formula & symmetry & case & theory & remark & computed bandgap energy [eV] & expt. \\
\hline
Sc2In2AlN5 & C2/m & - & DFT (LDA) & - & 1.46 & - \\
Mg$_{6}$ZnO$_{7}$ (magnesium zinc oxide) & No. 12 & -1% biaxial strain in the (100) plane & r2SCAN+D3(BJ) & - & 4.62 & - \\
NbMo3S8 & P-6m2 & +0.75% uniaxial strain along [0001] & GFN1-xTB (tight binding) & doubtful: it relaxed to a cell whose proportions differ from the given one's by over 8% & 0.00 & - \\
NaCl-type sodium iodide & - & +2.4% biaxial strain in the (001) plane, other dimensions held & GW (G0W0 from LDA) & - & 5.54 & unstrained NaI (Fm-3m): band gap 5.8 eV \\